RhHfP (space group Pnma, #62) was studied in r²SCAN, where its electronic density of states N(EF) with SO coupling equals 0.07 per eV per atom and its cohesion energy calculated with SO coupling equals 6.20 eV/atom.
Within r²SCAN, Ga2NiCa2 (space group C2/m, #12) is found to have a density of states at the Fermi level of 0.59 per eV per atom.
Within r²SCAN, AgNi6Y12 (space group Im-3, #204) is found to have an Y atomic magnetic moment μ(Y) of 0.06 μ_B, a Ni atomic magnetic moment μ(Ni) of 0.07 μ_B and an Ag atomic magnetic moment μ(Ag) of 0.18 μ_B.
Within r²SCAN, RhNi3Ti4 (space group R-3m, #166) (remark: elastically unstable) is found to have a D_calc of 7.11 g cm⁻³.
Within r²SCAN, Zn9LaSr2 (space group R-3m, #166) is found to have a Sr-site Vzz of -1.12 ×10²¹ V/m², an EFG asymmetry parameter η at the Sr site of 0.00, an absolute value of the nuclear quadrupole coupling constant of strontium of 8.27 MHz, a highest zero-field quadrupole resonance frequency of the Sr nuclei of 1.38 MHz, a La-site Vzz of 7.80 ×10²¹ V/m² and an EFG asymmetry parameter η at the La site of 0.00.
Within r²SCAN, TiNp3Li4S8 (space group R-3m, #166) is found to have a net magnetic moment μ of 0.8 μB per atom.
RuNiYSi2 (space group I-4m2, #119) was studied in r²SCAN, where its mean Y Bader volume equals 14.5 Å^3, its mean Ni Bader volume equals 13.7 Å^3, its mean Ru Bader volume equals 19.7 Å^3 and its mean Si Bader volume equals 15.0 Å^3.
Within r2SCAN+rVV10, ordered Sn0.75Ge0.25Se (space group Pm, #6) is found to have a selenium 4p occupation number per atom of 4.4 and an occupied Se 4p band centre relative to the VBM of -3.03 eV.